Relaxed structures from a DFT study of Ni on Si's site at the Si core of the basal 90° Shockley partial in SiC (P63mc)

They can include metastable forms and reference structures, such as a clean host or a free molecule. Learned potentials proposed many of the starting structures, and made any amorphous part.

The defect in the dipole's cell (C448NiSi447, net moment 2 μB), relaxed in r2SCAN:
896
Lattice="19.5304 -20.1947 -1.4829 17.7455 20.1947 1.5496 0 0 12.3107" pbc="T T T"
C 7.009 -2.978 -0.085
Si 5.33 -2.253 -0.103
C 19.094 -17.97 -0.028
Si 20.895 -17.346 -0.031
C 20.98 -15.453 -0.008
C 15.683 -15.423 -0.007
Si 17.459 -14.801 -0.004
Si 22.774 -14.829 -0.003
C 17.498 -12.907 0.016
C 22.813 -12.924 0.022
Si 15.736 -12.273 0.017
Si 21.04 -12.288 0.021
Si 26.388 -12.318 0.045
C 10.43 -10.412 0.025
C 15.736 -10.394 0.034
C 21.052 -10.393 0.039
Si 13.963 -9.775 0.034
Si 19.273 -9.759 0.041
Si 24.618 -9.752 0.047
C 8.648 -7.949 0.005
Si 10.42 -7.354 0.038
C 31.805 -5.315 0.031
Si 6.933 -4.851 -0.033
Si 28.173 -4.587 0.037
C 33.716 -2.806 0.001
C 28.159 -2.618 0.009
Si 31.942 -2.151 -0.008
C 26.398 -10.401 0.05
C 13.942 -7.897 0.051
C 19.251 -7.863 0.059
C 24.615 -7.836 0.061
C 29.972 -7.831 0.05
Si 15.698 -7.256 0.06
Si 21.024 -7.231 0.063
Si 26.397 -7.184 0.063
C 10.412 -5.505 0.061
C 15.647 -5.373 0.083
C 20.972 -5.339 0.082
C 26.381 -5.265 0.074
Si 12.139 -4.817 0.084
Si 17.395 -4.726 0.087
Si 22.742 -4.693 0.088
C 12.085 -2.932 0.13
C 17.282 -2.834 0.109
C 22.632 -2.798 0.115
Si 15.486 -2.218 0.121
Si 20.804 -2.186 0.111
Si 26.219 -2.08 0.109
C 15.262 -0.333 0.148
C 20.594 -0.302 0.132
Si 18.784 0.323 0.124
Si 10.32 -2.407 0.156
C 25.803 -0.261 0.162
Si 13.433 0.279 0.195
Si 24.058 0.378 0.165
C 9.898 -0.573 0.452
C 8.308 -0.558 1.1
C 4.432 -2.875 1.448
Si 7.889 -2.391 1.441
C 2.924 -0.318 1.415
C 29.48 -0.183 1.395
Si 4.755 0.292 1.366
C 4.935 2.182 1.431
Si 6.776 2.766 1.438
Si 18.238 -17.332 1.513
C 23.654 -15.473 1.532
C 18.324 -15.441 1.531
Si 14.831 -14.772 1.537
Si 20.107 -14.813 1.534
Si 7.766 -7.349 1.537
C 7.778 -5.493 1.521
C 30.976 -2.752 1.54
Si 2.708 -2.214 1.452
Si 34.656 -2.184 1.533
Si 29.172 -2.072 1.526
C 34.859 -0.29 1.501
Si 36.67 0.333 1.507
Si 31.355 0.407 1.474
C 31.565 2.284 1.518
Si 33.348 2.885 1.525
Si 28.158 3.022 1.534
C 6.819 4.674 1.494
C 28.191 4.878 1.549
Si 29.95 5.46 1.546
Si 10.429 10.434 1.543
C 15.798 12.31 1.531
C 21.099 12.284 1.534
Si 17.582 12.932 1.528
Si 22.871 12.888 1.535
Si 12.238 12.973 1.529
C 17.64 14.826 1.508
C 22.906 14.765 1.511
Si 14.09 15.487 1.507
Si 19.431 15.452 1.502
C 19.547 17.35 1.471
Si 17.802 17.996 1.475
C 14.857 -12.891 1.554
C 20.15 -12.914 1.556
C 25.487 -12.949 1.576
Si 13.093 -12.266 1.555
Si 18.382 -12.282 1.558
Si 23.711 -12.298 1.567
C 13.089 -10.401 1.57
C 18.388 -10.393 1.575
C 23.725 -10.393 1.582
Si 11.314 -9.802 1.567
Si 16.614 -9.762 1.577
Si 21.942 -9.756 1.582
Si 27.291 -9.753 1.592
C 11.303 -7.941 1.577
C 16.589 -7.873 1.596
C 21.929 -7.852 1.599
C 27.295 -7.826 1.598
Si 13.055 -7.295 1.592
Si 18.354 -7.241 1.601
Si 23.708 -7.212 1.603
Si 29.078 -7.18 1.588
C 13.02 -5.421 1.618
C 18.298 -5.354 1.621
C 23.67 -5.313 1.62
C 29.09 -5.249 1.576
Si 9.542 -4.916 1.601
Si 14.754 -4.75 1.627
Si 20.058 -4.713 1.625
Si 30.914 -4.661 1.567
Si 25.45 -4.647 1.625
C 19.941 -2.821 1.646
Si 18.133 -2.201 1.649
C 10.512 2.084 1.648
C 15.945 2.202 1.646
C 21.267 2.229 1.637
C 26.462 2.413 1.602
Si 12.307 2.768 1.645
Si 17.71 2.836 1.634
Si 23.008 2.876 1.632
C 12.239 4.671 1.602
C 17.62 4.726 1.606
C 22.93 4.761 1.604
Si 8.627 5.284 1.56
Si 14.024 5.33 1.6
Si 19.385 5.364 1.602
Si 24.675 5.427 1.592
C 8.636 7.216 1.554
C 13.993 7.238 1.577
C 19.342 7.258 1.58
C 24.647 7.301 1.576
C 29.958 7.328 1.563
Si 12.205 7.862 1.568
Si 17.561 7.879 1.576
Si 22.873 7.894 1.576
Si 28.182 7.925 1.565
C 12.207 9.776 1.55
C 17.551 9.771 1.556
C 22.858 9.767 1.561
Si 15.776 10.407 1.551
Si 21.09 10.397 1.554
Si 26.398 10.382 1.565
C 9.556 -3.086 1.666
C 14.654 -2.858 1.658
C 25.371 -2.747 1.661
Si 12.87 -2.259 1.679
Si 23.51 -2.156 1.657
C 17.931 -0.316 1.663
C 23.266 -0.277 1.706
Si 16.115 0.309 1.677
Si 21.452 0.338 1.673
C 12.581 -0.377 1.761
Ni 26.697 0.469 1.756
Si 10.707 0.186 1.891
Si 7.49 0.206 2.747
C 5.616 -0.36 2.877
Si 28.793 0.581 2.938
C 19.096 -17.97 3.049
Si 20.896 -17.346 3.046
Si 6.933 -4.851 3.045
C 7.009 -2.978 2.993
Si 5.33 -2.253 2.975
C 32.207 -0.26 3.001
Si 2.065 0.321 2.962
Si 34.017 0.351 3.035
C 7.684 2.104 2.967
C 2.235 2.212 2.985
Si 4.052 2.825 2.978
Si 5.929 5.33 3.034
C 14.969 14.843 3.048
C 20.286 14.808 3.045
Si 22.067 15.423 3.041
Si 16.772 15.466 3.043
C 16.884 17.365 3.019
C 20.981 -15.452 3.069
C 15.688 -15.422 3.071
Si 17.461 -14.8 3.074
Si 22.774 -14.829 3.075
C 17.499 -12.907 3.093
C 22.813 -12.924 3.1
Si 15.737 -12.272 3.095
Si 21.041 -12.287 3.099
Si 26.388 -12.318 3.122
C 10.43 -10.411 3.103
C 15.737 -10.393 3.112
C 21.052 -10.392 3.117
C 26.399 -10.401 3.128
Si 13.964 -9.775 3.112
Si 19.273 -9.759 3.118
Si 24.619 -9.752 3.125
C 8.648 -7.949 3.083
C 13.942 -7.897 3.129
C 19.252 -7.863 3.136
C 24.615 -7.836 3.139
C 29.972 -7.83 3.129
Si 10.42 -7.354 3.115
Si 15.698 -7.256 3.137
Si 21.024 -7.231 3.14
Si 26.399 -7.185 3.14
C 10.412 -5.505 3.139
C 31.807 -5.316 3.107
Si 28.185 -4.599 3.119
C 33.723 -2.809 3.077
C 28.187 -2.646 3.095
Si 31.952 -2.151 3.067
C 34.195 2.24 3.058
C 28.999 2.407 3.074
Si 9.546 2.691 3.138
Si 25.613 2.947 3.143
Si 30.761 2.954 3.069
C 9.528 4.624 3.117
C 14.939 4.709 3.145
C 20.283 4.737 3.144
C 25.558 4.826 3.131
C 30.81 4.823 3.084
Si 11.322 5.294 3.131
Si 16.714 5.352 3.14
Si 22.039 5.38 3.138
Si 27.306 5.47 3.093
C 11.311 7.218 3.109
C 16.673 7.251 3.117
C 21.999 7.267 3.118
C 27.299 7.332 3.103
Si 9.531 7.862 3.094
Si 14.886 7.871 3.112
Si 20.223 7.883 3.115
Si 25.523 7.914 3.111
C 9.537 9.784 3.082
C 14.882 9.772 3.092
C 20.208 9.768 3.096
C 25.512 9.776 3.105
Si 13.105 10.415 3.086
Si 18.439 10.403 3.091
Si 23.738 10.387 3.097
C 13.124 12.328 3.07
C 18.456 12.3 3.07
C 23.739 12.261 3.079
Si 14.917 12.945 3.067
Si 20.233 12.919 3.068
C 15.646 -5.373 3.161
C 20.972 -5.339 3.159
C 26.386 -5.267 3.153
Si 12.139 -4.817 3.161
Si 17.395 -4.726 3.164
Si 22.743 -4.693 3.164
C 12.084 -2.932 3.208
C 17.281 -2.834 3.186
C 22.632 -2.8 3.187
Si 10.32 -2.407 3.234
Si 15.486 -2.218 3.198
Si 20.806 -2.189 3.185
Si 26.286 -2.09 3.194
C 15.261 -0.333 3.225
C 20.598 -0.305 3.201
Si 18.787 0.323 3.197
Si 24.166 0.388 3.219
C 13.25 2.17 3.197
C 18.617 2.215 3.175
C 23.9 2.262 3.172
Si 15.025 2.817 3.179
Si 20.371 2.85 3.169
Si 13.432 0.279 3.273
C 26.047 -0.237 3.395
C 9.897 -0.573 3.53
C 8.308 -0.558 4.178
C 29.603 -0.196 4.438
Si 4.754 0.292 4.444
C 4.432 -2.875 4.526
Si 7.888 -2.391 4.519
Si 2.707 -2.214 4.53
C 2.923 -0.318 4.493
Si 31.401 0.393 4.535
C 4.934 2.182 4.508
Si 6.776 2.766 4.516
C 19.547 17.35 4.549
C 17.995 19.892 4.527
Si 18.241 -17.332 4.591
C 23.654 -15.473 4.61
C 18.326 -15.441 4.609
Si 14.834 -14.77 4.613
Si 20.108 -14.812 4.612
C 14.858 -12.889 4.631
C 20.15 -12.914 4.634
Si 13.093 -12.266 4.633
Si 18.383 -12.281 4.635
Si 23.711 -12.298 4.644
C 13.089 -10.401 4.648
Si 11.314 -9.802 4.645
Si 7.766 -7.348 4.615
C 7.778 -5.492 4.598
Si 30.921 -4.665 4.647
C 30.995 -2.761 4.621
Si 34.66 -2.185 4.61
Si 29.205 -2.065 4.598
C 34.865 -0.29 4.577
Si 36.673 0.334 4.584
C 31.583 2.279 4.594
Si 33.357 2.885 4.602
Si 28.164 3.036 4.63
C 6.819 4.674 4.571
C 28.181 4.88 4.63
Si 8.627 5.284 4.638
Si 29.949 5.46 4.627
C 8.636 7.216 4.632
C 29.956 7.327 4.642
Si 12.205 7.862 4.646
Si 28.181 7.927 4.643
C 12.207 9.776 4.628
C 17.551 9.771 4.633
C 22.857 9.767 4.638
Si 10.43 10.434 4.621
Si 15.776 10.407 4.628
Si 21.089 10.397 4.632
Si 26.397 10.383 4.643
C 15.798 12.31 4.608
C 21.099 12.284 4.611
Si 17.582 12.932 4.605
Si 22.87 12.888 4.612
Si 12.239 12.973 4.607
C 17.64 14.826 4.585
C 22.906 14.765 4.589
Si 14.092 15.486 4.584
Si 19.431 15.452 4.579
Si 17.803 17.996 4.551
C 25.487 -12.949 4.654
C 18.389 -10.393 4.653
C 23.725 -10.393 4.66
Si 16.614 -9.762 4.655
Si 21.942 -9.756 4.66
Si 27.291 -9.753 4.67
C 11.303 -7.941 4.655
C 16.589 -7.873 4.673
C 21.929 -7.853 4.676
C 27.296 -7.826 4.677
Si 13.055 -7.295 4.67
Si 18.354 -7.241 4.678
Si 23.708 -7.213 4.68
Si 29.08 -7.18 4.669
C 13.02 -5.421 4.696
C 18.298 -5.354 4.698
C 23.669 -5.314 4.696
C 29.094 -5.249 4.66
Si 9.541 -4.916 4.679
Si 14.754 -4.75 4.704
Si 20.058 -4.713 4.701
Si 25.449 -4.651 4.699
C 9.556 -3.086 4.744
C 14.654 -2.858 4.735
C 19.941 -2.821 4.721
C 25.367 -2.753 4.727
Si 18.133 -2.201 4.724
Si 23.511 -2.158 4.723
C 17.932 -0.316 4.736
C 23.289 -0.276 4.747
Si 21.46 0.339 4.728
C 10.512 2.085 4.725
C 15.946 2.202 4.722
C 21.268 2.228 4.709
C 26.441 2.387 4.72
Si 12.307 2.768 4.723
Si 17.71 2.836 4.71
Si 23.009 2.873 4.704
C 12.239 4.671 4.68
C 17.62 4.725 4.683
C 22.93 4.759 4.678
Si 14.024 5.33 4.678
Si 19.385 5.364 4.678
Si 24.672 5.429 4.664
C 13.994 7.238 4.654
C 19.342 7.257 4.657
C 24.647 7.302 4.652
Si 17.561 7.879 4.653
Si 22.872 7.894 4.653
Si 12.87 -2.259 4.757
C 12.58 -0.377 4.839
Si 16.115 0.309 4.753
Si 10.707 0.186 4.969
Si 26.66 0.548 4.99
Si 7.49 0.207 5.825
C 5.615 -0.36 5.955
Si 2.064 0.321 6.041
Si 28.834 0.562 5.953
C 7.684 2.104 6.045
C 19.096 -17.97 6.128
Si 20.896 -17.346 6.125
C 20.981 -15.452 6.147
C 15.689 -15.422 6.148
Si 6.933 -4.851 6.122
C 7.008 -2.978 6.071
Si 5.329 -2.253 6.053
Si 31.962 -2.152 6.146
C 32.228 -0.263 6.08
Si 34.027 0.351 6.114
C 2.235 2.212 6.063
C 34.201 2.24 6.137
C 29.02 2.41 6.142
Si 4.052 2.825 6.056
Si 30.771 2.955 6.141
Si 5.929 5.33 6.112
C 13.125 12.328 6.148
C 18.456 12.3 6.148
Si 14.918 12.944 6.144
Si 20.233 12.919 6.146
C 14.971 14.842 6.125
C 20.286 14.808 6.123
Si 22.067 15.423 6.119
Si 16.773 15.466 6.12
C 16.887 17.364 6.096
Si 17.462 -14.8 6.152
Si 22.774 -14.829 6.153
C 17.499 -12.907 6.171
C 22.813 -12.924 6.178
Si 15.737 -12.272 6.173
Si 21.041 -12.287 6.177
Si 26.388 -12.318 6.2
C 10.429 -10.411 6.181
C 15.737 -10.393 6.19
C 21.052 -10.392 6.194
C 26.398 -10.401 6.206
Si 13.964 -9.775 6.19
Si 19.273 -9.759 6.196
Si 24.619 -9.751 6.203
C 8.648 -7.948 6.16
C 13.942 -7.897 6.207
C 19.251 -7.863 6.214
C 24.615 -7.835 6.216
C 29.973 -7.832 6.208
Si 10.42 -7.354 6.193
Si 15.698 -7.256 6.215
Si 21.024 -7.231 6.218
Si 26.399 -7.184 6.218
C 10.412 -5.505 6.217
C 15.647 -5.373 6.238
C 20.972 -5.339 6.236
C 26.384 -5.263 6.23
C 31.81 -5.32 6.187
Si 12.139 -4.817 6.239
Si 17.395 -4.726 6.241
Si 22.742 -4.693 6.239
Si 28.178 -4.584 6.194
C 33.729 -2.812 6.156
C 28.17 -2.607 6.166
Si 9.546 2.691 6.216
Si 20.369 2.849 6.243
Si 25.573 2.977 6.242
C 9.528 4.624 6.195
C 14.939 4.709 6.222
C 20.282 4.736 6.22
C 25.548 4.837 6.21
C 30.816 4.825 6.16
Si 11.322 5.294 6.209
Si 16.714 5.352 6.217
Si 22.037 5.38 6.213
Si 27.3 5.475 6.174
C 11.312 7.218 6.187
C 16.673 7.251 6.195
C 21.999 7.267 6.194
C 27.296 7.334 6.181
Si 9.531 7.862 6.171
Si 14.887 7.871 6.19
Si 20.223 7.883 6.192
Si 25.52 7.916 6.188
C 9.537 9.784 6.16
C 14.883 9.772 6.17
C 20.208 9.768 6.174
C 25.511 9.777 6.182
Si 13.105 10.415 6.164
Si 18.438 10.404 6.169
Si 23.738 10.388 6.175
C 23.738 12.261 6.156
C 12.084 -2.932 6.286
C 17.282 -2.834 6.263
C 22.632 -2.797 6.259
Si 10.32 -2.407 6.311
Si 15.486 -2.218 6.275
Si 20.805 -2.187 6.259
Si 26.225 -2.081 6.276
C 15.262 -0.333 6.301
C 20.602 -0.302 6.267
Si 13.433 0.279 6.35
Si 18.787 0.323 6.268
Si 24.063 0.367 6.328
C 13.25 2.17 6.274
C 18.616 2.215 6.251
C 23.874 2.259 6.257
Si 15.025 2.817 6.256
C 25.843 -0.23 6.448
C 9.897 -0.573 6.608
C 8.308 -0.558 7.255
C 29.627 -0.198 7.505
Si 4.754 0.292 7.522
C 4.432 -2.874 7.604
Si 7.889 -2.391 7.596
Si 2.707 -2.213 7.608
C 2.922 -0.318 7.571
Si 31.406 0.388 7.608
C 4.934 2.182 7.586
Si 6.776 2.766 7.593
C 6.819 4.674 7.649
C 19.547 17.35 7.627
Si 17.802 17.996 7.63
C 17.994 19.892 7.607
Si 18.239 -17.332 7.67
C 23.654 -15.473 7.687
C 18.325 -15.441 7.687
Si 14.832 -14.773 7.689
Si 20.108 -14.813 7.69
C 14.857 -12.891 7.708
C 20.15 -12.914 7.711
C 25.487 -12.949 7.732
Si 13.092 -12.267 7.71
Si 18.383 -12.282 7.713
Si 23.711 -12.298 7.722
C 13.089 -10.402 7.725
C 18.389 -10.393 7.731
C 23.724 -10.393 7.737
Si 11.314 -9.802 7.722
Si 16.614 -9.762 7.733
Si 21.942 -9.756 7.737
Si 27.291 -9.752 7.748
C 11.303 -7.941 7.732
Si 7.766 -7.348 7.693
Si 13.055 -7.295 7.748
Si 29.078 -7.177 7.745
C 7.778 -5.493 7.676
C 29.091 -5.242 7.734
Si 30.92 -4.664 7.723
C 30.994 -2.762 7.695
Si 34.66 -2.186 7.69
Si 29.204 -2.056 7.67
C 34.861 -0.29 7.663
Si 36.671 0.334 7.666
C 31.587 2.277 7.67
Si 33.359 2.885 7.678
Si 28.167 3.031 7.69
C 28.18 4.877 7.703
Si 8.627 5.284 7.716
Si 24.665 5.436 7.745
Si 29.949 5.458 7.702
C 8.636 7.216 7.71
C 13.994 7.238 7.732
C 19.342 7.257 7.734
C 24.644 7.305 7.731
C 29.955 7.326 7.719
Si 12.206 7.862 7.724
Si 17.561 7.879 7.731
Si 22.87 7.896 7.731
Si 28.18 7.927 7.721
C 12.207 9.775 7.706
C 17.551 9.771 7.711
C 22.856 9.768 7.716
Si 10.43 10.433 7.699
Si 15.776 10.407 7.706
Si 21.089 10.398 7.71
Si 26.397 10.384 7.72
C 15.798 12.31 7.687
C 21.098 12.285 7.689
Si 17.582 12.932 7.683
Si 22.87 12.888 7.69
Si 12.24 12.971 7.685
C 17.64 14.826 7.663
C 22.906 14.765 7.667
Si 14.095 15.484 7.663
Si 19.431 15.453 7.657
C 16.589 -7.873 7.751
C 21.928 -7.853 7.754
C 27.296 -7.825 7.753
Si 18.353 -7.241 7.756
Si 23.706 -7.213 7.758
C 13.02 -5.421 7.774
C 18.298 -5.353 7.776
C 23.665 -5.314 7.774
Si 9.542 -4.916 7.757
Si 14.754 -4.75 7.782
Si 20.057 -4.712 7.779
Si 25.445 -4.653 7.777
C 9.556 -3.086 7.821
C 14.655 -2.857 7.813
C 19.941 -2.819 7.797
C 25.351 -2.756 7.808
Si 12.87 -2.259 7.834
Si 18.133 -2.2 7.801
Si 23.489 -2.16 7.807
C 17.932 -0.315 7.811
C 23.219 -0.281 7.848
Si 16.116 0.309 7.829
Si 21.424 0.338 7.819
C 10.512 2.084 7.803
C 15.945 2.202 7.8
C 21.254 2.229 7.79
C 26.432 2.395 7.781
Si 12.308 2.768 7.8
Si 17.709 2.836 7.787
Si 22.991 2.878 7.786
C 12.24 4.671 7.757
C 17.62 4.725 7.76
C 22.924 4.762 7.758
Si 14.024 5.33 7.756
Si 19.385 5.364 7.755
C 12.581 -0.377 7.916
Si 10.708 0.186 8.046
Si 26.621 0.548 8.003
Si 7.49 0.206 8.903
C 5.616 -0.36 9.032
Si 28.811 0.555 8.983
C 7.008 -2.978 9.148
Si 5.329 -2.253 9.13
Si 2.063 0.321 9.12
C 7.684 2.104 9.123
C 2.234 2.212 9.142
Si 4.051 2.825 9.134
C 19.093 -17.97 9.207
Si 20.894 -17.347 9.203
C 20.98 -15.453 9.225
C 15.686 -15.423 9.225
Si 17.46 -14.801 9.229
Si 22.773 -14.829 9.23
C 17.498 -12.907 9.248
Si 15.736 -12.273 9.25
C 8.648 -7.949 9.238
Si 6.933 -4.851 9.2
C 33.723 -2.81 9.234
C 28.162 -2.609 9.239
Si 31.953 -2.152 9.225
C 32.206 -0.261 9.172
Si 34.015 0.352 9.2
C 34.198 2.24 9.216
C 29.007 2.398 9.207
Si 30.764 2.949 9.211
C 30.812 4.821 9.235
Si 5.929 5.33 9.189
Si 9.531 7.862 9.249
C 9.537 9.784 9.238
C 14.883 9.772 9.248
Si 13.105 10.414 9.242
Si 18.438 10.404 9.247
C 13.125 12.327 9.227
C 18.456 12.3 9.226
C 23.738 12.261 9.234
Si 14.918 12.944 9.223
Si 20.232 12.919 9.224
C 14.971 14.841 9.205
C 20.285 14.809 9.201
Si 22.067 15.423 9.197
Si 16.773 15.466 9.199
C 16.886 17.364 9.175
C 22.813 -12.924 9.255
Si 21.04 -12.288 9.254
Si 26.388 -12.318 9.278
C 10.429 -10.412 9.258
C 15.737 -10.394 9.267
C 21.051 -10.393 9.272
C 26.398 -10.401 9.283
Si 13.964 -9.775 9.267
Si 19.272 -9.76 9.274
Si 24.618 -9.752 9.28
C 13.942 -7.897 9.284
C 19.251 -7.863 9.292
C 24.615 -7.835 9.294
C 29.972 -7.829 9.285
Si 10.42 -7.354 9.271
Si 15.698 -7.256 9.293
Si 21.023 -7.231 9.296
Si 26.398 -7.185 9.295
C 10.412 -5.505 9.294
C 15.647 -5.372 9.316
C 20.969 -5.34 9.314
C 26.383 -5.267 9.306
C 31.808 -5.318 9.265
Si 12.14 -4.817 9.317
Si 17.396 -4.725 9.319
Si 22.739 -4.695 9.319
Si 28.175 -4.584 9.27
C 17.283 -2.833 9.341
C 22.623 -2.801 9.343
Si 20.798 -2.186 9.34
Si 26.218 -2.085 9.347
C 18.611 2.215 9.331
C 23.868 2.262 9.33
Si 9.546 2.691 9.294
Si 15.026 2.817 9.335
Si 20.363 2.851 9.325
Si 25.568 2.977 9.312
C 9.529 4.624 9.273
C 14.94 4.709 9.3
C 20.28 4.738 9.299
C 25.546 4.837 9.285
Si 11.322 5.294 9.287
Si 16.715 5.352 9.295
Si 22.034 5.383 9.293
Si 27.3 5.472 9.251
C 11.312 7.218 9.265
C 16.674 7.251 9.273
C 21.998 7.269 9.273
C 27.296 7.332 9.258
Si 14.887 7.871 9.268
Si 20.222 7.883 9.27
Si 25.52 7.917 9.267
C 20.207 9.768 9.252
C 25.511 9.777 9.26
Si 23.738 10.388 9.252
C 12.085 -2.932 9.364
Si 10.32 -2.407 9.389
Si 15.487 -2.217 9.353
C 15.264 -0.332 9.38
C 20.579 -0.303 9.355
Si 13.434 0.279 9.428
Si 18.776 0.323 9.352
Si 24.036 0.37 9.399
C 13.25 2.17 9.352
C 25.831 -0.227 9.474
C 9.898 -0.573 9.685
C 8.309 -0.558 10.333
C 2.924 -0.318 10.648
C 29.538 -0.188 10.598
Si 4.754 0.292 10.6
Si 18.234 -17.333 10.748
C 4.432 -2.875 10.681
Si 7.889 -2.391 10.674
Si 2.707 -2.214 10.686
C 34.852 -0.29 10.744
Si 36.666 0.334 10.746
Si 31.364 0.397 10.693
C 4.934 2.182 10.664
C 31.576 2.279 10.746
Si 6.776 2.766 10.671
C 6.819 4.674 10.727
C 17.64 14.826 10.741
C 22.906 14.765 10.744
Si 14.093 15.485 10.74
Si 19.431 15.453 10.735
C 19.547 17.35 10.705
Si 17.802 17.996 10.709
C 17.992 19.892 10.687
C 23.654 -15.473 10.765
C 18.323 -15.442 10.765
Si 14.831 -14.773 10.767
Si 20.106 -14.813 10.768
C 14.857 -12.891 10.786
C 20.149 -12.914 10.789
C 25.487 -12.949 10.809
Si 13.092 -12.267 10.787
Si 18.382 -12.282 10.791
Si 23.711 -12.298 10.8
C 13.089 -10.401 10.802
C 18.388 -10.394 10.809
C 23.724 -10.393 10.815
Si 11.314 -9.803 10.8
Si 16.614 -9.762 10.81
Si 21.941 -9.757 10.815
Si 27.291 -9.752 10.826
C 11.303 -7.941 10.81
C 16.589 -7.873 10.829
C 21.927 -7.854 10.832
C 27.295 -7.825 10.831
Si 7.766 -7.349 10.771
Si 13.055 -7.295 10.825
Si 18.353 -7.241 10.834
Si 23.705 -7.214 10.836
Si 29.077 -7.177 10.822
C 7.778 -5.493 10.754
C 29.088 -5.243 10.81
Si 9.542 -4.916 10.835
Si 30.915 -4.661 10.799
C 30.98 -2.756 10.772
Si 34.655 -2.185 10.768
Si 29.182 -2.061 10.752
C 26.428 2.39 10.847
Si 33.352 2.884 10.755
Si 28.165 3.023 10.762
C 12.24 4.671 10.835
C 17.62 4.726 10.84
C 22.925 4.763 10.835
C 28.178 4.87 10.779
Si 8.627 5.284 10.793
Si 14.024 5.33 10.833
Si 19.385 5.364 10.835
Si 24.666 5.435 10.824
Si 29.947 5.455 10.778
C 8.636 7.216 10.787
C 13.994 7.238 10.81
C 19.342 7.258 10.813
C 24.644 7.306 10.808
C 29.955 7.324 10.796
Si 12.205 7.862 10.802
Si 17.561 7.879 10.809
Si 22.87 7.896 10.809
Si 28.18 7.926 10.799
C 12.207 9.776 10.783
C 17.551 9.771 10.789
C 22.856 9.768 10.794
Si 10.429 10.434 10.776
Si 15.776 10.407 10.784
Si 21.089 10.398 10.788
Si 26.397 10.383 10.798
C 15.798 12.31 10.765
C 21.098 12.285 10.767
Si 17.582 12.932 10.762
Si 22.87 12.888 10.768
Si 12.239 12.972 10.763
C 13.02 -5.421 10.851
C 18.298 -5.354 10.854
C 23.664 -5.317 10.853
Si 14.754 -4.75 10.86
Si 20.057 -4.713 10.858
Si 25.443 -4.656 10.852
C 9.556 -3.086 10.899
C 14.655 -2.857 10.89
C 19.941 -2.819 10.88
C 25.348 -2.765 10.878
Si 12.87 -2.259 10.912
Si 18.132 -2.2 10.882
Si 23.49 -2.157 10.886
C 17.93 -0.315 10.896
C 23.213 -0.278 10.926
Si 16.115 0.309 10.911
Si 21.422 0.339 10.898
C 10.512 2.084 10.88
C 15.945 2.202 10.879
C 21.255 2.23 10.868
Si 12.308 2.768 10.878
Si 17.709 2.836 10.867
Si 22.993 2.879 10.867
C 12.582 -0.376 10.994
Si 26.542 0.548 11.044
Si 10.708 0.186 11.124
Si 7.491 0.206 11.98
C 5.616 -0.36 12.11
Si 28.763 0.575 12.125
Si 2.065 0.321 12.196
C 7.684 2.104 12.2
C 2.235 2.212 12.219
Si 4.052 2.824 12.211
C 32.173 -0.257 12.253
Si 34.001 0.353 12.278
C 34.189 2.24 12.295
C 29.006 2.404 12.285
Si 30.759 2.952 12.288
C 30.811 4.822 12.313
Si 5.929 5.33 12.267
Si 27.304 5.468 12.331
C 11.311 7.218 12.342
C 27.298 7.33 12.336
Si 9.531 7.862 12.327
Si 14.887 7.871 12.346
Si 20.223 7.883 12.349
Si 25.522 7.914 12.345
C 9.537 9.784 12.315
C 14.882 9.772 12.326
C 20.208 9.768 12.33
C 25.512 9.775 12.338
Si 13.105 10.415 12.32
Si 18.438 10.404 12.324
Si 23.738 10.387 12.33
C 13.125 12.328 12.304
C 18.456 12.3 12.304
C 23.739 12.261 12.312
Si 14.917 12.945 12.301
Si 20.233 12.919 12.301
C 14.97 14.843 12.283
C 20.286 14.808 12.279
Si 22.067 15.423 12.274
Si 16.772 15.466 12.277
C 16.883 17.366 12.253
C 13.25 2.17 12.43
C 18.615 2.215 12.41
C 23.876 2.265 12.404
Si 9.546 2.691 12.371
Si 15.025 2.817 12.413
Si 20.368 2.85 12.405
Si 25.587 2.97 12.403
C 9.529 4.624 12.35
C 14.939 4.709 12.379
C 20.282 4.737 12.378
C 25.549 4.838 12.357
Si 11.322 5.294 12.364
Si 16.714 5.352 12.374
Si 22.037 5.381 12.373
C 16.673 7.251 12.351
C 21.999 7.268 12.351
C 17.995 19.892 13.762
